Simulation summary

ωB97M-V//PBE0-D3(BJ) predicts that the gas-phase reaction AuCl(CO) → AuCl + CO (remark: this method missed its lab check) has an enthalpy of bond dissociation at 298 K of 200.0 kJ mol⁻¹, a reaction Gibbs free energy at 298 K and 1 bar of 155 kJ mol⁻¹, a reaction Gibbs free energy at 500 K and 1 bar of 123 kJ mol⁻¹ and a reaction Gibbs free energy at 700 K and 1 bar of 92 kJ mol⁻¹. transition-state theory on ωB97M(2)//PBE0-D3(BJ) predicts that the gas-phase reaction SnH3Br → SnH2 + HBr (remark: not checked against measurements) has a log10 of the first-order rate coefficient at the high-pressure limit, in s⁻¹, at 200 °C of -8.6, a log10 of the first-order rate coefficient at the high-pressure limit, in s⁻¹, at 300 °C of -4.6 and a log10 of the first-order rate coefficient at the high-pressure limit, in s⁻¹, at 400 °C of -1.8. HSE06 + Boltzmann transport with a constant mean free path predicts that PdLa (Cmcm, orthorhombic) (at the r2SCAN equilibrium geometry, lattice constants ordered a < c < b) (remark: the same calculation in r2SCAN missed its lab check) has an ordinary Hall coefficient for B ∥ a and ωcτ ≪ 1 at 295 K (RH < 0 for electrons) of -1.08 ×10⁻¹⁰ m³/C, a weak-field ordinary Hall coefficient at 295 K with the magnetic field along the b axis of 0.686 ×10⁻¹⁰ m³/C, a low-field ordinary Hall coeff. (295 K, B ∥ c, n-type negative) of 0.265 ×10⁻¹⁰ m³/C and a direction-averaged initial slope dρ_H/dB of the ordinary Hall resistivity at 295 K (negative if electron-like) of -0.043 ×10⁻¹⁰ m³/C. RPBE on r²SCAN geometries gives amorphous W₂C with an W vacancy (mean of the per-site values) (remark: not checked against measurements; a learned potential made the glass; sites were chosen for an easy hop of the host's atom) an energy to form the vacancy, with the removed W atom placed in bulk W of 1.10 eV. RPBE//rev-vdW-DF2 predicts that the reaction Rh(CH3CH(CH2)CH3)(PF3)2* + H* → Rh(PF3)2* + CH3CH(CH3)CH3* on Al/Rh-terminated RhAl(110) (remark: this method puts whole depositions too far uphill) has a reaction energy E_rxn, non-interacting separate adsorbates of -1.31 eV. scalar-relativistic r²SCAN predicts that the Rb–Rh pair (neutral atoms, isolated) (unrestricted formalism, lowest electronic state obtained) has a Nα − Nβ at R = 0.3 Å of 0.00, a Nα − Nβ at R = 0.35 Å of 2, a Nα − Nβ at R = 0.45 Å of 2, a Nα − Nβ at R = 0.5 Å of 2, a Nα − Nβ at R = 0.7 Å of 0.00 and a Nα − Nβ at R = 0.8 Å of 0.00. PBEsol ΔSCF on r²SCAN geometries predicts that an Al atom (bonded to 4 O at 1.74 to 1.78 Å; 4.9 Å into the amorphous Al2O3 from the electrode's outer plane) in a stack of TiN(001)/amorphous Al₂O₃/TiN(001) (remark: atoms' shifts narrowly missed their lab check; one small model of the interface; the stack has a lower, rebuilt form; the shift's zero is unsure by a few tenths of an eV; the frozen core made Al's shifts 12% off in test molecules) has an aluminum 2p binding energy minus its average over the amorphous Al₂O₃ region 3 to 5.5 Å away from the metal of -0.42 eV, an Al 2p core-level shift in the initial-state approximation with respect to the mean line in the amorphous Al₂O₃ between 3 and 5.5 Å from the metal of -0.50 eV and an Al 2p final-state shift vs. the mean BE in a-Al₂O₃ at 3–5.5 Å from the metal of 0.08 eV. PBE0-D3(BJ)//ωB97X-D3(BJ) predicts that the silylation channel of the gas-phase TiBr₄ + Si₂H₆ reaction leading to Ti(SiH₃)Br₃ + SiH₃Br (remark: not checked against measurements) has a molar reaction enthalpy ΔrH at T = 298 K of 76.8 kJ mol⁻¹. ωB97X-D3(BJ) gives gaseous IrCp(CO)(NCMe)⁻ (doublet, in loosely held pieces, anion of: (acetonitrile)(carbonyl)(cyclopentadienyl)iridium) a shortest d(Ir–C) of 1.799 angstrom and an Ir–N distance of 5.897 angstrom. r²SCAN+rVV10//rev-vdW-DF2 gives the reaction Mo(PF3)2* → Mo(PF3)* + PF3* on Mo(110) (remark: the same calculation in rev-vdW-DF2 missed its lab check; only an estimate, as no saddle converged) a reaction barrier measured from the adsorbed reactant of 0.46 eV. r²SCAN+rVV10 gives SiH3(NSi2H6) adsorbed on methylated a-SiO₂ (SiOCH model) with 2.8 Si-CH₃ and 1.4 OH per nm² (A = 1.45 nm² per cell) (remark: one patch of a glass that a learned potential made; the slab may have a lower form) a shortest distance from the molecule's Si to the surface's O of 3.25 angstrom and a total Bader charge of the adsorbed molecule of 0.02 e. r²SCAN+rVV10 predicts that the band of the rock of SiH3 bonded to Ge (2 modes per cell) at the reacting site after the step SiH3CH3(g) → SiH3* + CH3* (at neighbouring atoms of two dimers in one row (bare Ge and bare Ge)) on Si(001)-(2×1) surface terminated with hydrogen except at the reaction site (in-plane cell area of 2.4 nm²) (remark: the product may have lower forms) has a position of the band's lowest-lying mode in the harmonic approximation of 507 cm⁻¹ and a harmonic vibrational frequency of the band's highest mode of 512 cm⁻¹. LAK on r²SCAN geometries gives an O atom (bonded to 1 In, 1 Ga and 2 Zn; 3.70 Å from the defect) at interstitial H (charge -1; as a hydroxyl; nearest metals Ga at 2.3 Å, Ga at 2.4 Å, Zn at 2.4 Å, In at 2.6 Å and Zn at 2.7 Å) in amorphous form of InGaZnO₄ (remark: such values missed their lab check; a learned potential made the glass; it may ionize in a larger cell; metals trap two of the electrons, and in HSE06 such forms are almost never as stable as charge +1; includes a lasting rearrangement of the glass) a ¹⁷O NMR quadrupolar coupling parameter C_Q of 1.67 MHz. r²SCAN+rVV10 gives polar orthorhombic (Pca21) ZrO2 ((011) film at 0% biaxial strain, single domain, axis 1 the long one and 3 along the polarization as counted from fluorite) (remark: not checked against measurements) a clamped-film piezoelectric coefficient d33,f along the film normal of -2.15 pm/V. LDA gives Hf₀.₅Zr₀.₅O₂, polar orthorhombic phase (Pca21) ((101) thin film under -2% epitaxial strain, equal biaxial, one Hf₁₆Zr₁₆O₆₄ SQS supercell, single-domain, Cartesian 1 along the longest lattice vector of the polar cell, 3 along +P with fluorite as the zero of polarization) (remark: not checked against measurements) a piezoelectric tensor element e33 of -1.95 C/m², a piezoelectric tensor element e31 of -1.14 C/m², a piezoelectric tensor element e32 of -1.88 C/m², a piezoelectric tensor element e15 of -0.17 C/m² and a piezoelectric tensor element e24 of 0.71 C/m². rev-vdW-DF2 predicts that Ti(CH3C(CH3)O) adsorbed on Si-terminated C54-TiSi2(111) has a d_C–O of the adsorbed species of 1.38 angstrom. harmonic transition-state theory on r²SCAN+rVV10//rev-vdW-DF2 gives the Si-transfer step from adsorbed SiCH3 to the Ru(0001) surface, SiCH3* → CH3* + Si* (remark: the same calculation in rev-vdW-DF2 missed its lab check on barriers) a decadic logarithm of the forward rate coefficient in s⁻¹ at 200 °C of 0.6, a decadic logarithm of the forward rate coefficient in s⁻¹ at 300 °C of 2.6, a decadic logarithm of the forward rate coefficient in s⁻¹ at 400 °C of 4.0 and a lg(k_rev/s⁻¹) at 300 °C, site-normalised, unit coverages of 5.5. LC-ωPBE-D3(BJ)/SMD//B3LYP-D4 predicts that the aqueous cleavage of the Hf-O bond of Hf(OH)3-OY(OH)2(H2O) (a cluster model of doped or mixed HfO2) by acid hydrolysis with H3O⁺ (3 additional explicit water molecules, 1 M etchant, hydrolysis) (remark: this method missed its lab check; includes the metal's uptake of water; the metal may hold too few waters; forms with a further bridge, which can be much lower, were left out) has a relative Gibbs energy of the pre-reactive complex (25 °C, separated reactants as zero) of -139.6 kJ mol⁻¹ and a Gibbs energy of the transition state relative to the separated reactants (Hf-O breaks and H transfer, 25 °C) of -101.0 kJ/mol. ωB97X-D3(BJ) gives the gas-phase protolysis AlH(CH3)2 + CH3OH → Al(CH3O)(CH3)2 + H2 an entropy of activation at 298 K with respect to the free reactants (singlet channel, 1 bar standard state) of -162.8 J/(mol K) and a ΔZPE‡ (singlet, relative to separated reactants) of -1.6 kJ mol⁻¹. vdW-DF2 predicts that SiMe2(NMe2)2 adsorbed on bare Ta(110) (coverage 0.81 per nm², reacted: split into SiC4H12N (on Ta), C2H5N (on Ta) and H (on Ta), 1 Si-N and 1 C-H bonds opened) (remark: the same calculation in r2SCAN+rVV10 missed its lab check; other products may be lower) has a reactive adsorption energy from the gas (negative if exothermic) of -2.42 eV. r2SCAN predicts that the SnS-type SnSe monolayer (with +4% strain applied along armchair at constant zigzag lattice parameter, initialized polar and then relaxed) (remark: not checked against measurements) has a 2D normal stress along the armchair axis (tension positive, compression negative) of 0.50 N/m and a zigzag 2D stress σ_zig (positive = tensile) of 0.62 N/m. r²SCAN+rVV10 gives AlN (wurtzite), Sc content 25% of cation sites (zero pressure, one Al₃₆Sc₁₂N₄₈ SQS) a static dielectric constant perpendicular to c at fixed strain of 9.03 and a clamped static relative permittivity along the c axis of 11.97. r²SCAN+rVV10 predicts that Nb-substituted orthorhombic Pca2_1 Hf₀.₅Zr₀.₅O₂ (Nb on 12.5% of cation sites) compensated by vacancies on 3.12% of cation sites (unstressed, one Zr₁₄Hf₁₃Nb₄O₆₄ SQS, uniform polarization inversion, polar → tetragonal → reversed polar) (remark: this method missed its lab check; the tetragonal structure is no minimum here, so the path may pass by others; real films switch at far lower fields) has an intrinsic coercive field from max. dE/dP along the path, forward switching of 12.0 MV/cm and an intrinsic coercive field from the maximum slope of the switching path, backward of 9.7 MV/cm. RPBE//rev-vdW-DF2 predicts that adsorbed cyclo[C(CH)CCCHCH] on the Si-terminated PtSi(011) surface (axes b < a < c) (remark: the same calculation in rev-vdW-DF2 missed its lab check) has a formation energy ΔEf with respect to gaseous CH₄ and H₂ of 9.48 eV.